Computed values

Q: What does PBEsol give for alpha-quartz SiO2 in P3121?
A: The energy relative to the P41212 structure is 0.55 meV/atom.

Q: What does r2SCAN+D4 give for CO2 in P42/mnm (remark: doubtful: it includes the strain energy of another functional's geometry)?
A: The energy relative to the P41212 structure is 1080 meV/atom.

Task: estimate the r²SCAN result for HS in Fm-3m, cubic (remark: doubtful: it includes the strain energy of another functional's geometry).
Answer: energy relative to the P41212 structure 1371 meV/atom

Q: What does PBE give for GeO2 in I41/amd (remark: doubtful)?
A: The energy relative to the P41212 structure is 55.80 meV/atom.